[r2SCAN meta-GGA] VNi6Zn intermetallic (P4/mmm, #123): unscreened Drude plasma energy = 2.66 eV, lowest of the three principal unscreened plasma energies = 2.29 eV, lowest-energy plasmon = 11.86 eV, quasi-static Q_LSPR (−ε1/ε2) at 633 nm = 0.43, solar absorptance αs (opaque) = 30 %, T_lum (film thickness 10 nm) = 12 %
[r2SCAN meta-GGA] UNH (R-3m): unscreened Drude plasma energy = 1.24 eV, lowest of the three principal unscreened plasma energies = 1.14 eV, lowest-energy plasmon = 16.37 eV, solar absorptance αs (opaque) = 68 %, T_lum (film thickness 10 nm) = 71 %, hyperbolic window width = 0.00 eV
[r2SCAN meta-GGA] TiIrGa5 intermetallic (P4/mmm, #123): unscreened Drude plasma energy = 5.21 eV, lowest of the three principal unscreened plasma energies = 4.04 eV, lowest-energy plasmon = 15.30 eV, solar absorptance αs (opaque) = 43 %, T_lum (film thickness 10 nm) = 23 %, hyperbolic window width = 0.00 eV
[r2SCAN+rVV10] radium lanthanum chloride RaLaCl4 (C2/c, #15): unscreened Drude plasma energy = 1.75 eV, lowest of the three principal unscreened plasma energies = 0.06 eV, lowest-energy plasmon = 1.23 eV, interband threshold energy Eib = 1.56 eV, transparency bandwidth above the plasmon resonance = 0.33 eV, solar absorptance αs (opaque) = 81 %
[r2SCAN meta-GGA] DyPtGa intermetallic (Pnma, #62): unscreened Drude plasma energy = 4.18 eV, lowest of the three principal unscreened plasma energies = 3.42 eV, lowest-energy plasmon = 14.54 eV, quasi-static Q_LSPR (−ε1/ε2) at 633 nm = 0.18, solar absorptance αs (opaque) = 41 %, T_lum (film thickness 10 nm) = 36 %
[r2SCAN meta-GGA] MgPtAgZn intermetallic (F-43m, #216): unscreened Drude plasma energy = 8.09 eV, lowest-energy plasmon = 12.15 eV, quasi-static Q_LSPR (−ε1/ε2) at 633 nm = 4.2, solar absorptance αs (opaque) = 19 %, T_lum (film thickness 10 nm) = 56 %, average interband contribution to Im(ε) in the 800–2500 nm range = 30
[r2SCAN meta-GGA] Ba2PdCuZn6 intermetallic (Fm-3m, #225): unscreened Drude plasma energy = 3.63 eV, lowest-energy plasmon = 10.54 eV, solar absorptance αs (opaque) = 46 %, T_lum (film thickness 10 nm) = 19 %, average interband contribution to Im(ε) in the 800–2500 nm range = 17
[r2SCAN meta-GGA] Hf3AuCN (P-3m1): unscreened Drude plasma energy = 3.22 eV, lowest of the three principal unscreened plasma energies = 2.18 eV, lowest-energy plasmon = 15.42 eV, quasi-static Q_LSPR (−ε1/ε2) at 633 nm = 0.30, solar absorptance αs (opaque) = 42 %, T_lum (film thickness 10 nm) = 31 %
[r2SCAN meta-GGA] NbPd5Al (P4/mmm): unscreened Drude plasma energy = 3.09 eV, lowest of the three principal unscreened plasma energies = 1.64 eV, lowest-energy plasmon = 9.48 eV, solar absorptance αs (opaque) = 41 %, T_lum (film thickness 10 nm) = 9 %, hyperbolic window width = 0.00 eV
[r2SCAN meta-GGA] Pd3CuAu intermetallic (C2/c, #15): unscreened Drude plasma energy = 4.96 eV, lowest of the three principal unscreened plasma energies = 3.88 eV, quasi-static Q_LSPR (−ε1/ε2) at 633 nm = 0.63, solar absorptance αs (opaque) = 32 %, T_lum (film thickness 10 nm) = 27 %, hyperbolic window width = 0.00 eV
[r2SCAN meta-GGA] Hf5In2Al intermetallic (I4/mmm, #139): unscreened Drude plasma energy = 3.79 eV, lowest of the three principal unscreened plasma energies = 2.59 eV, lowest-energy plasmon = 14.78 eV, solar absorptance αs (opaque) = 42 %, T_lum (film thickness 10 nm) = 23 %, hyperbolic window width = 0.00 eV
[r2SCAN meta-GGA] strontium platinum gallium nitride Sr2PtGaN (P21/m, #11): unscreened Drude plasma energy = 2.93 eV, lowest of the three principal unscreened plasma energies = 1.79 eV, lowest-energy plasmon = 10.80 eV, solar absorptance αs (opaque) = 55 %, T_lum (film thickness 10 nm) = 66 %, hyperbolic window width = 0.54 eV
[r2SCAN meta-GGA] scandium cobalt rhodium carbide ScCoRh2C (P4/mmm, #123): unscreened Drude plasma energy = 1.81 eV, lowest-energy plasmon = 13.70 eV, solar absorptance αs (opaque) = 47 %, T_lum (film thickness 10 nm) = 18 %, hyperbolic window width = 0.00 eV, average interband contribution to Im(ε) in the 800–2500 nm range = 32
[r2SCAN meta-GGA] AuGa (Pnma): unscreened Drude plasma energy = 6.33 eV, lowest of the three principal unscreened plasma energies = 5.20 eV, lowest-energy plasmon = 12.27 eV, quasi-static Q_LSPR (−ε1/ε2) at 633 nm = 0.64, solar absorptance αs (opaque) = 27 %, T_lum (film thickness 10 nm) = 13 %
[r2SCAN meta-GGA] Y2Co3Si (P63/mmc): unscreened Drude plasma energy = 2.46 eV, lowest of the three principal unscreened plasma energies = 2.14 eV, lowest-energy plasmon = 15.63 eV, quasi-static Q_LSPR (−ε1/ε2) at 633 nm = 0.04, solar absorptance αs (opaque) = 43 %, T_lum (film thickness 10 nm) = 21 %
[r2SCAN meta-GGA] ScHfFe2 intermetallic (Fm-3m, #225): unscreened Drude plasma energy = 3.60 eV, lowest-energy plasmon = 14.79 eV, quasi-static Q_LSPR (−ε1/ε2) at 633 nm = 0.08, solar absorptance αs (opaque) = 43 %, T_lum (film thickness 10 nm) = 25 %, average interband contribution to Im(ε) in the 800–2500 nm range = 31
[r2SCAN meta-GGA] nickel palladium selenide Ni2PdSe4 (P-1, #2): unscreened Drude plasma energy = 3.31 eV, lowest of the three principal unscreened plasma energies = 2.94 eV, lowest-energy plasmon = 20.19 eV, quasi-static Q_LSPR (−ε1/ε2) at 633 nm = 0.32, solar absorptance αs (opaque) = 41 %, T_lum (film thickness 10 nm) = 31 %
[r2SCAN meta-GGA] Hf (hafnium) (Im-3m, #229): unscreened Drude plasma energy = 6.42 eV, lowest-energy plasmon = 16.69 eV, quasi-static Q_LSPR (−ε1/ε2) at 633 nm = 0.72, solar absorptance αs (opaque) = 35 %, T_lum (film thickness 10 nm) = 55 %, average interband contribution to Im(ε) in the 800–2500 nm range = 17
[r2SCAN meta-GGA] Mg8Ni2In intermetallic (C2/m, #12): unscreened Drude plasma energy = 5.04 eV, lowest of the three principal unscreened plasma energies = 4.53 eV, lowest-energy plasmon = 11.04 eV, quasi-static Q_LSPR (−ε1/ε2) at 633 nm = 0.95, solar absorptance αs (opaque) = 23 %, T_lum (film thickness 10 nm) = 20 %
[r2SCAN meta-GGA] La2CuGa3Al4 intermetallic (P-4m2, #115): unscreened Drude plasma energy = 2.88 eV, lowest of the three principal unscreened plasma energies = 2.01 eV, lowest-energy plasmon = 13.68 eV, quasi-static Q_LSPR (−ε1/ε2) at 633 nm = 0.07, solar absorptance αs (opaque) = 39 %, T_lum (film thickness 10 nm) = 18 %
[r2SCAN meta-GGA] NbFeIrGa intermetallic (F-43m, #216): unscreened Drude plasma energy = 2.76 eV, lowest-energy plasmon = 16.38 eV, solar absorptance αs (opaque) = 47 %, T_lum (film thickness 10 nm) = 20 %, average interband contribution to Im(ε) in the 800–2500 nm range = 29
[r2SCAN+rVV10] lanthanum yttrium telluride La2YTe3 (Immm, #71): unscreened Drude plasma energy = 4.77 eV, lowest of the three principal unscreened plasma energies = 4.44 eV, lowest-energy plasmon = 10.47 eV, quasi-static Q_LSPR (−ε1/ε2) at 633 nm = 0.15, solar absorptance αs (opaque) = 50 %, T_lum (film thickness 10 nm) = 73 %
[r2SCAN meta-GGA] YCo3Ga2 intermetallic (P6/mmm, #191): unscreened Drude plasma energy = 1.85 eV, lowest of the three principal unscreened plasma energies = 1.70 eV, lowest-energy plasmon = 15.14 eV, quasi-static Q_LSPR (−ε1/ε2) at 633 nm = 0.01, solar absorptance αs (opaque) = 42 %, T_lum (film thickness 10 nm) = 24 %
[r2SCAN meta-GGA] Sc2CuZn16 (R3m): unscreened Drude plasma energy = 3.99 eV, lowest-energy plasmon = 12.75 eV, solar absorptance αs (opaque) = 36 %, T_lum (film thickness 10 nm) = 19 %, hyperbolic window width = 0.00 eV, average interband contribution to Im(ε) in the 800–2500 nm range = 48
[r2SCAN meta-GGA] Sc8P3NSe4 (R-3m): unscreened Drude plasma energy = 3.39 eV, lowest of the three principal unscreened plasma energies = 2.50 eV, lowest-energy plasmon = 18.19 eV, solar absorptance αs (opaque) = 61 %, T_lum (film thickness 10 nm) = 50 %, hyperbolic window width = 0.27 eV
[r2SCAN meta-GGA] YNi4Ag (F-43m): unscreened Drude plasma energy = 3.13 eV, lowest-energy plasmon = 10.18 eV, quasi-static Q_LSPR (−ε1/ε2) at 633 nm = 0.46, solar absorptance αs (opaque) = 37 %, T_lum (film thickness 10 nm) = 25 %, average interband contribution to Im(ε) in the 800–2500 nm range = 48
[r2SCAN meta-GGA] cerium magnesium carbide Ce6Mg23C (Fm-3m, #225): unscreened Drude plasma energy = 1.69 eV, lowest-energy plasmon = 10.99 eV, quasi-static Q_LSPR (−ε1/ε2) at 633 nm = 0.56, solar absorptance αs (opaque) = 32 %, T_lum (film thickness 10 nm) = 24 %, average interband contribution to Im(ε) in the 800–2500 nm range = 59
[r2SCAN meta-GGA] YHfCu intermetallic (I4/mmm, #139): unscreened Drude plasma energy = 1.69 eV, lowest of the three principal unscreened plasma energies = 1.60 eV, lowest-energy plasmon = 13.40 eV, solar absorptance αs (opaque) = 46 %, T_lum (film thickness 10 nm) = 26 %, hyperbolic window width = 0.00 eV
[r2SCAN meta-GGA] Ti5TaNb2 intermetallic (Cm, #8): unscreened Drude plasma energy = 4.18 eV, lowest of the three principal unscreened plasma energies = 4.06 eV, lowest-energy plasmon = 10.21 eV, quasi-static Q_LSPR (−ε1/ε2) at 633 nm = 0.05, solar absorptance αs (opaque) = 37 %, T_lum (film thickness 10 nm) = 22 %
[r2SCAN meta-GGA] barium rhodium silicide BaRhSi2 (Cmcm, #63): unscreened Drude plasma energy = 4.12 eV, lowest of the three principal unscreened plasma energies = 2.51 eV, lowest-energy plasmon = 12.87 eV, quasi-static Q_LSPR (−ε1/ε2) at 633 nm = 0.08, solar absorptance αs (opaque) = 49 %, T_lum (film thickness 10 nm) = 45 %
[r2SCAN meta-GGA] CaRu4Sn6 (I-42m): unscreened Drude plasma energy = 1.16 eV, lowest of the three principal unscreened plasma energies = 1.07 eV, lowest-energy plasmon = 14.58 eV, solar absorptance αs (opaque) = 54 %, T_lum (film thickness 10 nm) = 27 %, hyperbolic window width = 0.00 eV
[r2SCAN+U] barium niobium vanadium oxide BaNbV2O8 (P-3m1, #164): unscreened Drude plasma energy = 1.45 eV, lowest of the three principal unscreened plasma energies = 0.27 eV, lowest-energy plasmon = 1.31 eV, transparency bandwidth above the plasmon resonance = 2.44 eV, solar absorptance αs (opaque) = 82 %, T_lum (film thickness 10 nm) = 94 %